DFT results

| Formula | Symmetry | Theory | Remark | Result |
|---|---|---|---|---|
| tetragonal ordered AgGa₀.₅Al₀.₅S₂ | I4̄, #82 | DFT-r2SCAN | - | bulk-to-shear modulus ratio 3.42; compressional wave velocity 4.74 km/s; transverse speed of sound 2.18 km/s; mean sound velocity vm 2.45 km/s; θD 263 K; κ_min 0.66 W/m-K |
| triclinic C₁₆H₉MnO₆ | P1̄, #2 | r2SCAN+rVV10 | - | principal component of the electric field gradient at the manganese site 6.57 ×10²¹ V/m²; manganese electric field gradient (EFG) asymmetry parameter 0.23; absolute value of the nuclear quadrupole coupling constant of manganese 52.4 MHz; highest NQR transition frequency for Mn 15.6 MHz |
| hexagonal La₃Pt₁₃B₂ | P6/mmm, #191 | DFT-r2SCAN | - | reflectance at a wavelength of 450 nm 56 %; reflectance at a wavelength of 550 nm 60 %; reflectance at a wavelength of 633 nm 61 %; reflectance at a wavelength of 650 nm 62 % |
| orthorhombic Y₂Pd₂In | Cmmm, #65 | DFT-r2SCAN | - | real dielectric function ε1(633 nm) -4.9; dielectric loss factor ε″ at 633 nm wavelength 14 |
| tetragonal ScZrTi₂P₂ | I4mm, #107 | DFT-r2SCAN | metallic, and in good metals electrons carry most of the heat | κel at room temperature from the Wiedemann–Franz relation 23 W/m-K; bulk-to-shear modulus ratio 1.56; compressional wave velocity 7.26 km/s; transverse speed of sound 4.27 km/s; mean sound velocity vm 4.73 km/s; θD 553 K; κ_min 1.4 W/m-K |
| monoclinic Sn₆TeSe₃S₂ | C2/m, #12 | r2SCAN+rVV10 | - | principal component of the electric field gradient at the tellurium site 13.2 ×10²¹ V/m²; tellurium electric field gradient (EFG) asymmetry parameter 0.70; principal component of the electric field gradient at the sulfur site 3.56 ×10²¹ V/m²; sulfur electric field gradient (EFG) asymmetry parameter 0.25; absolute value of the nuclear quadrupole coupling constant of sulfur 5.98 MHz; highest NQR transition frequency for S 3.02 MHz |
| orthorhombic CsBaInF₆ | Imma, #74 | DFT-r2SCAN | - | average electron effective mass 0.65 m0 |
| hexagonal La₃RuIn | P6₃/mmc, #194 | DFT-r2SCAN | - | absolute value of the nuclear quadrupole coupling constant of ruthenium 183 MHz; highest NQR transition frequency for Ru 54.8 MHz; principal component of the electric field gradient at the indium site -3.79 ×10²¹ V/m²; indium electric field gradient (EFG) asymmetry parameter 0.00; absolute value of the nuclear quadrupole coupling constant of indium 70.7 MHz; highest NQR transition frequency for In 11.8 MHz |
| Mg4In2Ga3 | C2/m | DFT-r2SCAN | - | average Bader volume of Mg 7.5 Å3; average Bader volume of In 34.1 Å3; average Bader volume of Ga 28.7 Å3 |
| Y2CoIr3P4 | P-4m2 | DFT-r2SCAN | - | formation energy per atom -1.05 eV/atom |
| rhombohedral Lu₆WO₁₂ | R3̄, #148 | DFT-r2SCAN | - | average Bader volume of Lu 11.8 Å3; average Bader volume of W 8.7 Å3; average Bader volume of O 13.6 Å3 |
| monoclinic ThV₂O₆ | C2/m, #12 | r2SCAN+U | - | distance to the convex hull 26 meV per atom; density 6.47 g/cm3; formation energy with SOC -3.050 eV/atom |
| YAgAl2 | Cmcm | DFT-r2SCAN | - | ωp 3.72 eV; root-mean-square Fermi velocity 5.15 ×10⁵ m/s; ρ0λ product 20.4 ×10⁻¹⁶ Ω m²; smallest intraband plasma frequency 3.43 eV; plasma frequency along the direction where it is highest 4.00 eV; figure of merit ρλ along the optimal transport axis 16.4 ×10⁻¹⁶ Ω m² |
| trigonal PbPdUO₆ | P3̄1c, #163 | DFT-r2SCAN | - | absolute value of the nuclear quadrupole coupling constant of oxygen 6.85 MHz; highest NQR transition frequency for O 2.00 MHz |
| trigonal HfV₃Ga₂N₂ | P3m1, #156 | DFT-r2SCAN | metallic, and in good metals electrons carry most of the heat | κel at room temperature from the Wiedemann–Franz relation 11 W/m-K; bulk-to-shear modulus ratio 1.46; compressional wave velocity 6.05 km/s; transverse speed of sound 3.62 km/s; mean sound velocity vm 4.01 km/s; θD 512 K; κ_min 1.4 W/m-K |
| tetragonal Pd₂AuAl₃ | P4/mmm, #123 | DFT-r2SCAN | - | density of states at the Fermi level 0.24 per eV per atom |